Within DFT-r2SCAN, UCeK2O6 (Fm-3m) is found to have a formation enthalpy of -3.08 eV per atom. BiCrP2O8 (P-3m1) was studied in r2SCAN+U, where its formation enthalpy equals -2.26 eV per atom.